Calculated properties

Si(001)–SiO2 interface model 3, Si atom (bonded to 4 O at 1.53 to 1.69 Å; 1.5 Å from the defect's centre; 4.0 Å into the amorphous SiO2 from the interface) at an O dangling bond (backed by one Si) (charge -1; 5.5 Å into the amorphous SiO2 from the interface) in a stack; r2SCAN ΔSCF on HSE06 geometries (remark: atoms' shifts narrowly missed their lab check; one small model of the interface; the frozen core made Si's shifts 12% too large in test molecules; includes this model's interface dipole); core-level Si 2p binding-energy shift (relative to the mean line inside the Si without the defect) 1.16 eV